First-principles data

1. TaNb$_3$V$_4$Al$_4$ in Pmm2, +0.5% biaxial strain in the (001) plane: PBEsol density of states within about 0.4 eV of the Fermi level 0.880 states/eV per atom, energy relative to the unstrained cell 0.724 meV/atom, mean in-plane stress, positive in tension 1.435 GPa
2. Zr8CuAgGa2 in P422: WC density of states within about 0.4 eV of the Fermi level 1.153 states/eV per atom
3. Cu$_3$Au$_2$Sn in C2/m: PBEsol density of states within about 0.4 eV of the Fermi level 0.302 states/eV per atom
4. TiRh$_2$Sn in Fmmm: optB86b-vdW density of states within about 0.4 eV of the Fermi level 0.631 states/eV per atom
5. CrAu$_3$ in Pm$\bar{3}$m: HSE06 (remark: not the ground state) density of states within about 0.4 eV of the Fermi level 0.321 states/eV per atom, largest spin moment on one atom 4.241 μB
6. TiRuPtAl in I-4m2: HSE06 density of states within about 0.4 eV of the Fermi level 0.208 states/eV per atom, highest zone-centre vibration of the computed cell 398.9 cm⁻¹
7. CrAu$_2$Pd in P4/mmm: PBEsol+SOC density of states within about 0.4 eV of the Fermi level 0.675 states/eV per atom, largest spin moment on one atom 3.464 μB, largest orbital moment on one atom, in size 0.020 μB
8. TaHfS₂Se₂ in P2/m: MS0 density of states within about 0.4 eV of the Fermi level 0.375 states/eV per atom
9. ZnGePAs in Cm: vdW-DF-cx density of states within about 0.4 eV of the Fermi level 0.107 states/eV per atom
10. ZrNbAl in I4/mmm: HSE06 density of states within about 0.4 eV of the Fermi level 0.663 states/eV per atom, highest zone-centre vibration of the computed cell 332.7 cm⁻¹
11. Ir$_6$Cu$_3$MgZn$_2$ in Cmm2: r2SCAN density of states within about 0.4 eV of the Fermi level 0.687 states/eV per atom, highest zone-centre vibration of the computed cell 308.3 cm⁻¹, energy of mixing from Ir2CuZn and Ir2CuMg in the P4mm structure -7.480 meV/atom
12. SrPdSn3 in Fmm2: LAK density of states within about 0.4 eV of the Fermi level 0.319 states/eV per atom
13. CrMo$_2$Ir$_6$Zn$_3$ in Cmmm: LDA (VWN) density of states within about 0.4 eV of the Fermi level 0.587 states/eV per atom
14. Mg$_6$La$_4$CuAg in Fmm2: rSCAN density of states within about 0.4 eV of the Fermi level 0.792 states/eV per atom
15. LuWO$_4$ in P2/c: BEEF-vdW density of states within about 0.4 eV of the Fermi level 0.470 states/eV per atom
16. Ta2Ti4C3N3 in P3m1: r2SCAN+SOC density of states within about 0.4 eV of the Fermi level 0.318 states/eV per atom
17. CrIr$_3$ in P2/m: PBEsol+SOC (remark: not the ground state) density of states within about 0.4 eV of the Fermi level 1.045 states/eV per atom, largest spin moment on one atom 1.267 μB, largest orbital moment on one atom, in size 0.062 μB
18. MgZn$_2$SbAs in C2/m: r2SCAN density of states within about 0.4 eV of the Fermi level 0.078 states/eV per atom
19. Bi$_4$Se$_3$ in R$\bar{3}$m, on the lattice of Sb4Se3: vdW-DF-cx density of states within about 0.4 eV of the Fermi level 0.169 states/eV per atom
20. PtAu3 in C2/m: PBEsol density of states within about 0.4 eV of the Fermi level 0.392 states/eV per atom
21. Cu$_5$AuGa$_2$ in I4/mmm: PBEsol density of states within about 0.4 eV of the Fermi level 0.307 states/eV per atom, highest zone-centre vibration of the computed cell 240.7 cm⁻¹
22. Zr-Mn-Co-Cu compound ZrMnCo₃Cu in R3m: r2SCAN density of states within about 0.4 eV of the Fermi level 0.640 states/eV per atom, spin polarisation near the Fermi level -43.64 %, largest spin moment on one atom 3.276 μB
23. Au2CuAgIn8 in I4/mmm: BEEF-vdW density of states within about 0.4 eV of the Fermi level 0.380 states/eV per atom, energy of mixing from AuCuIn4 and AuAgIn4 in the P4/mmm structure 0.990 meV/atom
24. B19 NbPt: mBEEF density of states within about 0.4 eV of the Fermi level 0.797 states/eV per atom